Computed values

| Crystal | Symmetry | Functional | Result |
|---|---|---|---|
| MnSbTe2I | P3m1 | r²SCAN+rVV10 | site magnetic moment (max.) 4.49 μB; volume magnetization μ_0M 0.00 T; ferromagnetic stabilization energy relative to the lowest competing magnetic order -2 meV per magnetic atom |
| Na6H2TeS | No. 225 | r²SCAN+rVV10 | theoretical density 2.65 g/cm3; crystal binding energy relative to isolated atoms 2.50 eV/atom |
| TlICl | I4/mmm | DFT (r2SCAN) | high-frequency relative permittivity 5.04 |
| In3VSe4 | I-43m | DFT (PBE) | m_e* 1.84 mₑ |